DFT results

LaTe2 (P21/c) by r²SCAN+rVV10 => exothermicity of the O2 uptake reaction 7.11 eV per molecule, first-step O2 uptake by mass 1.6 %
CoVSi (Pnma) by DFT (PBE) => shear modulus G 114 GPa, modulus of elasticity 290 GPa
BiLi5I2 (P3m1) by r²SCAN+rVV10 => density 3.99 g/cc, energy of cohesion 2.63 eV/atom
K2ScH4 (I4/mmm) by r2SCAN meta-GGA => density 1.81 g/cc, decomposition energy ΔE_d (compound minus competing phases) 149 meV/atom, DOS(E_F) 0.40 per eV per atom
HgPbCs2Te4 (I-42m) by r²SCAN+rVV10 => cell volume per atom 39.1 Å³/atom
AgCuMgLa (F-43m) by r2SCAN meta-GGA => cell volume per atom 22.1 Å³/atom
AgCl3 (P-6m2) by DFT (PBE) => E_form -0.24 eV/atom
MgAgAu (P-3m1) by r2SCAN meta-GGA => shear modulus G 22.1 GPa, modulus of elasticity 61 GPa
HgY2 (Pnma) by r2SCAN meta-GGA => magnetic moment per atom 0.00 μB per atom
MnGeAs2 (I-42d) by a study of an altermagnet's splitting in HSE06 (with r²SCAN's k-mesh correction) => mean altermagnetic spin-splitting energy calculated with the HSE06 hybrid functional 0.038 eV
Cs3SeS2 (P31m) by HSE06 hybrid DFT => computed E_gap 2.26 eV
Nb3ZrB5 (Cmcm) by DFT (PBE) => E_form -0.86 eV/atom
Mn2SiB2 (P63/mmc) by r2SCAN meta-GGA => cell volume per atom 9.6 Å³/atom
NiFe3Sr2As4 (Ccce) by r2SCAN meta-GGA => E_form -0.66 eV/atom
Al3RuY2 (R-3m) by r2SCAN meta-GGA => density 5.21 g/cc, decomposition energy ΔE_d (compound minus competing phases) 59 meV/atom, energy of cohesion 4.83 eV/atom, DOS(E_F) 0.64 per eV per atom
Mn5Br4Cl8 (P1) by r²SCAN+rVV10 => E_form -1.37 eV/atom
Ca2RbBrF4 (P4mm) by r²SCAN+rVV10 => magnetic moment per atom 0.00 μB per atom
Co2LiGe (Fm-3m) by r2SCAN meta-GGA => maximum local magnetic moment 0.60 Bohr magnetons, saturation magnetization 0.00 T, modulus of the electron spin polarization P(E_F) 0.0 %, magnetic energy difference ΔE = E_other − E_FM (lowest-energy other order) -6 meV per magnetic atom
MnTi (Pm-3m) by r2SCAN meta-GGA => magnetic moment per atom 0.46 μB per atom
Mn2CdO3 (Immm) by r²SCAN+U => E_form -1.73 eV/atom
Rb2KTlTe4 (P-6m2) by HSE06 hybrid DFT => computed E_gap 1.42 eV
VTiO3 (R3c) by r²SCAN+U => computed E_gap 0.78 eV
N2O4 (P-1) by r²SCAN+rVV10 => E_form -0.22 eV/atom
Al2Sc3Li (P-3m1) by DFT (PBE) => magnetic moment per atom 0.00 μB per atom
SnCdCs2Se4 (I-42m) by HSEsol => computed E_gap 2.65 eV
GdRb3F6 (P21/c) by DFT (PBE) => computed E_gap 4.55 eV
PbTl2CdBa2 (P3m1) by r2SCAN meta-GGA => magnetic moment per atom 0.00 μB per atom
La6Te2SI6 (P-31m) by r²SCAN+rVV10 => magnetic moment per atom 0.00 μB per atom
Zn4NaSb3 (P-6m2) by r2SCAN meta-GGA => E_form -0.18 eV/atom
Ba2In6Se11 (P1) by r²SCAN+rVV10 => magnetic moment per atom 0.00 μB per atom
Sc2CBr2 (P-3m1) by r²SCAN+D4 => computed min. direct gap 1.45 eV
Ga2CuPt5 (I4/mmm) by r2SCAN meta-GGA => compression modulus 227 GPa